DFT results

* Q³ α-cristobalite SiO2(101) surface (4.9 SiOH nm⁻²), band of the rock of NH2 bonded to Hf (one mode per cell) at the reacting site after the step O-HfCl3* + NH3 → O-HfCl2(NH2)* + HCl (earlier: HfCl4 binds at O-H and loses Cl as HCl), 1.6 nm² cell: DFT (PBEsol) (remark: not checked against measurements; the product may have lower forms; rough, from few k-points) in-plane IR intensity per cell (x + y) 51 km/mol
* clean Si(111)-2×2 with adatoms, band of the scissor of SiH2 bonded to Cl and Si (one mode per cell) at the reacting site after the step SiH2Cl2(g) → SiH2Cl* + Cl* (at an adatom and the nearest rest atom (bare Si and bare Si)), 1.5 nm² cell: DFT (PBEsol) (remark: not checked against measurements; the product may have lower forms) infrared band strength per cell for out-of-plane polarisation 11 km/mol